Calculated properties

Calculations on Ba₁₂Hf₆Zr₅TiO₃₆ (C2/m, monoclinic) with r2SCAN yield a cell volume per atom of 15 Å^3/atom.
Calculations on CdGeSe₃ (C222, orthorhombic) (wavelength: 470, thickness: 500, diameter: 20, bias: 1.2, gap: HSE06, bands: semilocal) with a photodiode's simulation (drift-diffusion, with HSE06's gap and AMSET on r²SCAN's bands) yield a photodiode 3 dB bandwidth of 25.18 GHz, a QE at 470 nm of 99 %, a bandwidth × quantum efficiency of 24.90 GHz and a saturation photocurrent density of 4147.9 A/cm².
Calculations on GaHf₃N₂ (P6₃/mmc, hexagonal) with r²SCAN+rVV10 yield a crystal density of 12.54 g/cm3, a decomposition energy (negative if stable) of 54 meV atom⁻¹, an E_coh of 6.94 eV per atom and a density of states at the Fermi energy of 0.36 per eV per atom.
Calculations on Na₂MgSi (P6₃/mmc, hexagonal) with r²SCAN+rVV10 yield a formation energy from the elements of -0.1 eV per atom.
Calculations on BeB2O4 (P-1) with HSE06 yield a calculated band-gap energy of 9.4 eV.
Calculations on ZnB₄S₇ (C2, monoclinic) with r2SCAN yield a bulk modulus B0 of 88 GPa.
Calculations on Mg6As3P (P-3m1) with r²SCAN+rVV10 yield a magnetization M of 0.0 Bohr magnetons per atom.
With r2SCAN, we obtain for LiLuMg18Se16S4 (P4/m) a calculated Kane parameter Ep for the transition across the lowest direct bandgap of 0.00 eV.
Calculations on a UCo(110) slab (I2₁3, cubic) (no spin) with r2SCAN yield a vacuum work function of 3.4 eV.
In the lab, ZnGa2O4 (Fd-3m) shows a bulk modulus of 233 GPa (spinel). Calculations on spinel ZnGa₂O₄ with r2SCAN yield a bulk modulus B0 of 197 GPa.
Calculations on Ti₂Nb₂C₃N (R3̄m, rhombohedral) (spin-orbit: if heavy) with linear response in r²SCAN yield an electron-phonon interaction constant λ of 0.69.
Calculations on cubic La₂O₃ (temperature: 300) with r2SCAN yield a κL along the highest-κ direction at 300 K (r2SCAN, BTE) of 6.47 W/(m·K), a direction-averaged phonon thermal conductivity of the isotopically pure crystal at 300 K from the Boltzmann transport equation with r2SCAN of 6.49 W/(m·K), a proportion of heat-carrying phonon scattering due to four-phonon interactions in an r2SCAN BTE calculation at 300 K of 3.0 %, a κ-weighted median phonon MFP (r2SCAN, BTE, 300 K) of 96.9 nm, a κ_lat along the a axis at 300 K from the phonon Boltzmann equation in r2SCAN of 6.47 W/(m·K) and a component of the lattice thermal conductivity tensor along b at 300 K (DFT-r2SCAN, BTE) of 6.47 W/(m·K).